Calculated properties

WMoSe4 in Pmma, sheet, 2 layers / GGA-PBE / ionization energy: 5.03 eV
Cs2PtC2 in P-3m1, (11-20) facet, t_film = 5.8 Å / r²SCAN / ionization energy: 1.03 eV
arsenic triselenide, two-dimensional structure / HSEsol / ionization energy: 5.56 eV
Cu2GeSe3 in Cc, (010) surface, 11.9 Å film / GGA-PBE / ionization energy: 4.78 eV
rhombohedral boron nitride, two-dimensional structure, 4-layer-thick film / rVV10 (remark: doubtful) / ionization energy: 5.91 eV
chalcopyrite CuGaSe2 in I-42d, (110) surface, 4.0 Å film / PBE+D3 / ionization energy: 5.36 eV
In2Ga3As5 in R3m, (11-20) surface, 8.2 Å film / LDA / ionization energy: 5.01 eV
Bi2Sb2Se2STe3, sheet / HSE (remark: doubtful) / ionization energy: 5.62 eV
ordered HgSe0.8Te0.2 in I-4m2, (100) facet, t_film = 8.8 Å / LAK / ionization energy: 5.33 eV
GaAlN2 in P3m1, (11-20) surface, 7.9 Å film / GGA-PBEsol / ionization energy: 5.76 eV
ordered GeS0.5Te0.5 in Cm, (010) facet, t_film = 8.1 Å / GGA-PBE / ionization energy: 4.94 eV
calcium chloride in Fm-3m, (111) facet, t_film = 7.6 Å / HSE06@PBE / ionization energy: 8.34 eV